Simulation summary

Calculations on arsenic-doped GaSe with a dopant concentration of 10^15.3 cm⁻³, grown at 600 °C and anion share 1 with r²SCAN (remark: an upper limit) yield a log₁₀(compensating charge density/cm⁻³) of 12.